According to SG4, hexagonal Ti3Co2Ag3 [P-62m] (in the Ti3Co2Cu3 lattice) has an electronic density of states near the Fermi level (within about 0.2 eV) of 0.647 states/eV per atom.
At the GGA-PBEsol level, cubic La2AuGe [Fm-3m] shows a V/N of 25.6 Å^3/atom.